Computed values

compound & functional & remark & density [g/cm³] & Young's modulus [GPa] & mean coordination of the cations & mean bond length [Å] & formation energy [eV/atom] \\
\hline
amorphous AlSiHfON (26.6 at.% Al, 11.3 at.% Si, 2.4 at.% Hf, 44.1 at.% O and 15.5 at.% N) & r²SCAN+rVV10 & a learned potential made the glass & 3.499 & 163.890 & 4.448 & 1.823 & -2.625 \\